tetragonal LaPtAlN in P4/nmm, #129 was studied in r2SCAN meta-GGA, where its free-carrier plasma frequency equals 4.33 eV, its v_F,rms equals 6.22 ×10⁵ m/s, its ρ_0λ product equals 16.9 ×10⁻¹⁶ Ω m², its plasma frequency along the direction where it is lowest equals 4.30 eV, its largest principal value of ω_p equals 4.35 eV and its figure of merit ρλ along the optimal transport axis equals 16.6 ×10⁻¹⁶ Ω m².
Within r2SCAN meta-GGA, tetragonal CaY₂Ga₂ in P4/mbm, #127 is found to have a number of interstitial electrons per formula unit of 0.07.